DFT results

Compound, Case, Theory, Remark, Result
W(C2H5)F on the (110) surface of tungsten, -, rev-vdW-DF2, -, net Bader charge of the adsorbate -0.31 e; work function change upon adsorption at one adsorbate per 1.14 nm² -0.35 eV; highest harmonic vibrational frequency of the adsorbate 2993 cm-1
aqueous [MoO2(C6H7O7)(OH)], "distorted octahedral, singlet, ligand bound by 1 alcohol O and 2 carboxyl O, protonated at carboxyl O ×3; ligand, in any protonation state: citrate", B3LYP-D4/C-PCM with no outer waters, -, distance from the most positive H to its bonded O atom 0.978 angstrom; ZPE correction 425.8 kJ/mol; Mo coordination number 6
bare MgO(100) surface, "surface Mg atom (bonded to 5 O, and to N of the adsorbate; 0.1 Å above the adsorbate-free surface's top heavy atom; one of 3 alike) beside intact adsorbed Zr(NEtMe)4, coverage 0.71 per nm²", HSE06 ΔSCF on r2SCAN+rVV10 geometries, "its lab check passed, but had no case like this", ΔBE(Mg 2p3/2) vs. the substrate peak 0.49 eV
AlI3 adsorbed on the mixed aluminum/nickel-terminated (110) face of NiAl already carrying 12.8 aluminum adatoms per square nanometer, 0.94 nm² cell, r2SCAN+rVV10//rev-vdW-DF2, the same calculation in rev-vdW-DF2 missed its lab check on clean surfaces, ΔE_ads (negative for stable adsorption) -1.81 eV